First-principles data

formula; space group; theory; remark; energy of formation [eV per atom]; experiment
NbSiSb; P4/nmm, no. 129; LDA; doubtful: it includes the strain energy of another functional's geometry; -0.51; -
Ge₂Si₅C; Cmm2, no. 35; PBEsol; -; 0.23; -
GeIrF₆; R3̄, no. 148; PBEsol; -; -1.66; -
Ga₉NAs₈; P31m, no. 157; AM05; doubtful: it includes the strain energy of another functional's geometry; -0.30; -
Pd₂YMg₂; I4/mmm, no. 139; AM05; -; -0.56; -
Ti₂WO₆; C2, no. 5; BLYP; doubtful: it includes the strain energy of another functional's geometry; -2.70; -
Au₂SrBaP₂; Imm2, no. 44; LDA; -; -0.99; -
Al₃In₃P₅N; P3m1, no. 156; PET-MAD-S 1.6 (machine-learned potential); -; -0.49; -
CrNb₇; Cmmm, no. 65; SevenNet-0 (machine-learned potential); -; 0.05; -
wolframite-type MoMgO₄; -; PBEsol; -; -2.34; MoMgO4 (C2/m): formation enthalpy = -329.9 kcal/mol (298 K)
MoTiSi₂; Pmm2, no. 25; r²SCAN; -; -0.37; -
HgLiFrS₂; I4̄m2, no. 119; TPSS; -; -0.89; -
LiBaSi; P6₃/mmc, no. 194; PBEsol; -; -0.18; -
Mg₃HgSeTe₃; P3m1, no. 156; r²SCAN; -; -0.92; -
Cd₂MgPbTeSSe₂; P1, no. 1; PET-OMat-S (machine-learned potential); -; -0.65; -
AlPS₂Se₂; P1, no. 1; PET-OMAD-S (machine-learned potential); -; -0.46; -
Hg₂CdTe₃; Cmc2₁, no. 36; vdW-DF3-opt1; -; -0.16; -
Ni4AlAs3; P-6m2; HSE06; doubtful: it includes the strain energy of another functional's geometry; -0.37; -
In₂Ni₂Sb; P3̄m1, no. 164; HSE06; -; -0.16; -
Sn₂TiTe₆; P3̄1m, no. 162; r²SCAN+D3(BJ); -; -0.32; -
SnYCu; P6₃mc, no. 186; r²SCAN; -; -0.69; -
Au₂CaSe₂; P3̄m1, no. 164; LDA; -; -0.65; -
TlK₂PBr₆; R3̄, no. 148; PBEsol; -; -1.09; -
SnTi; P6/mmm, no. 191; HSE06; doubtful: it includes the strain energy of another functional's geometry; -0.32; -
In₃Te₂S₂; C2/m, no. 12; TM; doubtful: it includes the strain energy of another functional's geometry; -0.44; -
PtPd₂Nb; P4/mmm, no. 123; MS-B86bl; -; -0.45; -
Cs₂SF₄Cl₂; I4/m, no. 87; PBEsol+D3(BJ); doubtful: it includes the strain energy of another functional's geometry; -1.90; -
AuKI₂; P6₃/mmc, no. 194; PET-MAD-S 1.6 (machine-learned potential); doubtful: it relaxed to a cell whose proportions differ from the given one's by over 8%; -0.94; -
VRbI₃; P6₃/mmc, no. 194; r²SCAN; not the ground state; -1.34; -
WTi₂Si₆; C222, no. 21; PBEsol; -; -0.61; -
ScHg₂AgSe₃S; Cm, no. 8; r²SCAN; -; -0.70; -
In₂Au₂Ca; I4/mmm, no. 139; optB86b-vdW; doubtful: it includes the strain energy of another functional's geometry; -0.47; -